DFT results

formula; space group; system; method; remark; result
AgPO₂; #6; -; r²SCAN+D3(BJ); -; volume 15.0 Å³/atom
Co₂Cu₃Pd₃; #59; 2/2 superlattice; MACE-MPA-0 (machine-learned potential); -; volume 13.2 Å³/atom
YLu; P-6m2; 1 + 1 superlattice; PBEsol; -; energy of formation 0.01 eV/atom
ZnSbP; #160; -; RPA@r²SCAN; doubtful: it includes the strain energy of another functional's geometry; energy of formation 0.18 eV/atom